Calculated properties

With r²SCAN+rVV10, we obtain for one Ta atom on free-standing monolayer 1H-MoS2 with a 21.8° tilt boundary of pentagons and heptagons, with Mo-Mo bonds (remark: not checked against measurements; leaving the opening costs more) a penetration barrier through the sheet from the landing site of 0.97 eV and a penetration barrier through the sheet from the most stable site of 1.13 eV.
With RPBE on r²SCAN+rVV10 geometries, we obtain for lone nickel adatom on suspended monolayer 1H-MoTe2 with a molybdenum monovacancy (remark: not checked against measurements; a trap on the path costs more to leave; assumes that the spin changes freely; this method shows no barrier at that structure) a penetration barrier through the sheet from the landing site of -0.01 eV.
With HSE06+rVV10 on r²SCAN+rVV10 geometries, we obtain for Ru single atom + V_Se(top) + V_Se(bottom), same column, in free-standing 1H-MoSe2 monolayer (remark: not checked against measurements; leaving the opening costs more) a penetration barrier through the sheet from the landing site of 1.35 eV.
Calculations on isolated Fe atom on free-standing monolayer h-BN with a tetravacancy (one N and its 3 neighbours removed) whose 6 rim sites are occupied by O with rev-vdW-DF2 on r²SCAN+rVV10 geometries (remark: not checked against measurements) yield a penetration barrier through the sheet from the landing site of 0.59 eV.
With RPBE on r²SCAN+rVV10 geometries, we obtain for Y single atom + V_S(top) + V_S(bottom), same column, in free-standing 1H-WS2 monolayer (remark: not checked against measurements) a penetration barrier through the sheet from the landing site of 5.77 eV.
Calculations on single Sc atom on suspended single-layer 1H-WSe2 with one V_Se in the top face with r²SCAN+rVV10 (remark: not checked against measurements) yield an Ea for penetration of the sheet from above, from the landing site of 4.34 eV and a penetration barrier from below, relative to the landing site of 1.52 eV.
Calculations on single Sc atom on suspended single-layer 1H-TaS2 with one V_S in the top face with rev-vdW-DF2 (remark: not checked against measurements) yield an Ea for penetration of the sheet from above, from the landing site of 2.71 eV and a penetration barrier from below, relative to the landing site of 2.74 eV.
Calculations on one Mo atom on free-standing pristine monolayer 1T-PtSe2 with HSE06+rVV10 on r²SCAN+rVV10 geometries (remark: not checked against measurements; a trap on the path costs more to leave) yield a penetration barrier through the sheet from the landing site of 0.10 eV.
Calculations on one Cu atom on free-standing monolayer 1H-WSe2 with two Se vacancies, one in each face and as close as they can be with rev-vdW-DF2 on r²SCAN+rVV10 geometries (remark: not checked against measurements) yield a penetration barrier through the sheet from the landing site of 2.45 eV.
With rev-vdW-DF2 on r²SCAN+rVV10 geometries, we obtain for single Ni adatom on a free-standing pristine 1T-TiS2 monolayer (remark: not checked against measurements) a penetration barrier through the sheet from the landing site of 1.97 eV.
Calculations on single Ni atom on suspended monolayer h-BN with a B monovacancy, 4% biaxial tension applied with rev-vdW-DF2 on r²SCAN+rVV10 geometries (remark: not checked against measurements; assumes that the spin changes freely; leaving the opening costs more) yield a penetration barrier through the sheet from the landing site of 0.45 eV.
Calculations on one N atom on free-standing pristine monolayer 1H-MoS2 with rev-vdW-DF2 on r²SCAN+rVV10 geometries (remark: r2SCAN+rVV10 missed the one such barrier measured; bonds of the sheet break open; a trap on the path costs more to leave; the atom probably desorbs more easily than it passes; partly strain, at r2SCAN+rVV10's lattice constant) yield a penetration barrier through the sheet from the landing site of 1.17 eV.
Calculations on Al single atom + 21.8° 5/7 tilt GB (N-N bonds) in free-standing h-BN monolayer with r²SCAN+rVV10 (remark: not checked against measurements; a trap on the path costs more to leave; from below, a trap on the path costs more to leave; the highest hop lies on one face, not in the crossing) yield an Ea for penetration of the sheet from above, from the landing site of 0.52 eV and a penetration barrier from below, relative to the landing site of 0.55 eV.
With rev-vdW-DF2 on r²SCAN+rVV10 geometries, we obtain for one Ti atom on free-standing monolayer 1H-MoS2 with Re in place of one Mo (remark: not checked against measurements) a penetration barrier through the sheet from the landing site of 1.58 eV.
With rev-vdW-DF2 on r²SCAN+rVV10 geometries, we obtain for one Na atom on free-standing monolayer 1T-HfS2 with two S vacancies, one in each face and as close as they can be (remark: not checked against measurements) a penetration barrier through the sheet from the landing site of 2.24 eV and a penetration barrier through the sheet from the most stable site of 2.31 eV.
With r²SCAN+rVV10, we obtain for one Co atom on free-standing pristine monolayer h-BN, at 2% biaxial tension (remark: not checked against measurements; assumes that the spin changes freely) a penetration barrier through the sheet from the landing site of 5.15 eV.
With HSE06+rVV10 on r²SCAN+rVV10 geometries, we obtain for single Pd atom on suspended 1H-MoS2 monolayer with a nearest opposite-face pair of S vacancies at 6% biaxial tension (remark: not checked against measurements; leaving the opening costs more; this method shows no barrier at that structure) a penetration barrier through the sheet from the landing site of -0.20 eV.
With RPBE on r²SCAN+rVV10 geometries, we obtain for Pb single atom + V_S(top) + V_S(bottom), same column, in free-standing 1H-WS2 monolayer (remark: not checked against measurements) a penetration barrier through the sheet from the landing site of 6.09 eV.
With rev-vdW-DF2 on r²SCAN+rVV10 geometries, we obtain for one Cd atom on free-standing graphene with a divacancy whose 4 rim atoms each carry one H (remark: not checked against measurements) a penetration barrier through the sheet from the landing site of 4.10 eV.
With HSE06+rVV10 on r²SCAN+rVV10 geometries, we obtain for Au (single atom) / free-standing pristine hexagonal SiO2 bilayer (remark: not checked against measurements; a trap on the path costs more to leave) a penetration barrier through the sheet from the landing site of 0.64 eV.
Calculations on isolated Ga atom on free-standing monolayer h-BN with a four-atom hole (one N and its 3 neighbours) passivated by one H on each of its 6 rim atoms with r²SCAN+rVV10 (remark: not checked against measurements) yield a penetration barrier through the sheet from the landing site of 1.01 eV.
With HSE06+rVV10 on r²SCAN+rVV10 geometries, we obtain for single Sb adatom on a free-standing pristine 1T-SnS2 monolayer (remark: not checked against measurements) a penetration barrier through the sheet from the landing site of 3.01 eV and a penetration barrier through the sheet from the most stable site of 3.26 eV.
Calculations on one Mn atom on free-standing graphene with a hexavacancy (one ring removed) with r²SCAN+rVV10 (remark: not checked against measurements; the atom falls into the opening, which then holds it; leaving the opening costs more) yield a penetration barrier through the sheet from the landing site of 0.00 eV.
Calculations on single Al atom on suspended single-layer InSe with one V_Se in the top face with r²SCAN+rVV10 (remark: not checked against measurements; a trap on the path costs more to leave; from below, a trap on the path costs more to leave) yield an Ea for penetration of the sheet from above, from the landing site of 0.96 eV and a penetration barrier from below, relative to the landing site of 0.90 eV.